BW2(101) surface [I4/mcm], thickness t = 3.6 Å by r²SCAN -> electronic density of states near the Fermi level (within about 0.2 eV) 0.629 states/eV per atom
CoFe3(100) surface [Pmma], thickness t = 5.9 Å by GGA-PBEsol -> average nearest-neighbor distance 2.413 angstrom, slab thickness between the outermost nuclei 3.991 angstrom, shortest interatomic distance d_min 2.371 angstrom
PdPtTe4 [P2/m], neutral Te vacancy defect (next to 2 Pd and 1 Pt), pure-element reservoirs, 24-atom supercell by MACE-MPA-0 (machine-learned potential) -> defect formation enthalpy ΔH_f 1.17 eV
SnGe2N4 [P21/m] by GGA-PBEsol (remark: doubtful) -> hole effective mass (harmonic mean over directions) 4.973 m₀
HfTiO4 [I41/a] by PBE+U -> mean atomic volume 10.9 A^3/atom
O8Si3Sn [Immm] by GGA-PBEsol -> hole effective mass (harmonic mean over directions) 1.325 m₀, enthalpy of mixing ΔH_mix from the P42/mnm end members SnO2 and SiO2 110.3 meV per atom
SSb2Te2 [C2/m], substitutional Bi on the Te site (2-fold site), dopant: Bi, 25% by r²SCAN+D3(BJ) -> electronic density of states near the Fermi level (within about 0.4 eV) 0.188 states/eV per atom
Ni3Pt5GeSi7 [Pm] by PET-OMat-S (machine-learned potential) -> mean atomic volume 14.4 A^3/atom
beta-Cl2Mg [P-3m1], 2D sheet, 4 ML by DFT-LDA -> ionization energy 8.19 eV
D03 LaMg3, substitutional Zr on the La site, 1 in every 8 substituted by r²SCAN (remark: doubtful: it includes the strain energy of another functional's geometry) -> energy of substitution 1.19 eV
Al3Cu2In(110) surface [Fmm2], thickness t = 8.7 Å by GGA-PBE -> work function Φ 4.18 eV
Al5Ga3PAs7 [Cm] by GGA-PBE -> average distance from Ga to its 4 nearest neighbors 2.476 angstrom, average distance from Al to its 4 nearest neighbors 2.470 angstrom
PdSSe [P213] by PET-OMAD-S (machine-learned potential) -> shear modulus (VRH average) 19.02 GPa, Hill-averaged Young's modulus 53.51 GPa, highest Γ-point phonon frequency of the simulation cell 301.7 cm⁻¹, ν_VRH 0.406, aggregate compressional wave velocity V_P 4.252 km/s, polycrystalline transverse sound velocity 1.689 km/s
ilmenite-type MgSnO3 [R-3] by r²SCAN -> electron effective mass 0.32 m₀
Cd2SSe [P3m1], neutral Se vacancy defect, simulation box of 36 atoms by GGA-PBEsol -> mean radial displacement of the defect's first coordination shell (positive outward) -0.289 angstrom, maximum atomic displacement in the host lattice 0.719 angstrom
NbS4Se2W2 [Cm], substitutional I on the S site (site 3 of 4), 1 in every 12 substituted by PBE+D3(BJ) -> electronic density of states near the Fermi level (within about 0.4 eV) 0.237 states/eV per atom
Al4As3Sb [Pmm2] by GGA-PBEsol -> E_form -0.33 eV per atom
C15 Pt2Sr, substitutional La on the Sr site, 1 in every 8 substituted by GGA-PBE -> lattice parameter a 7.878 angstrom, doped-site bond distance d_avg, averaged over the 16 nearest neighbours 3.291 angstrom, relative change in volume per atom -0.043 %
AuMgY [P-62m] by r²SCAN -> electronic density of states near the Fermi level (within about 0.4 eV) 0.762 states/eV per atom
VWSi4 [Cmmm], (010) surface, 3.9 Å film by GGA-PBEsol -> electronic density of states near the Fermi level (within about 0.2 eV) 1.162 states/eV per atom
In2P3Tl [P3m1] by AM05 (remark: doubtful: it includes the strain energy of another functional's geometry) -> E_form -0.07 eV per atom
O5TiW(100) surface [Pmn21], thickness t = 3.8 Å by MACE-MPA-0 (machine-learned potential) -> surface energy σ 0.43 J/m^2
AlN2Sc(11-20) surface [P3m1], thickness t = 5.0 Å by DFT-LDA -> theoretical smallest direct gap 1.819 eV
Pd12Zr2GeSi3 [P-6] by PET-OMAD-S (machine-learned potential) -> E_form -0.70 eV per atom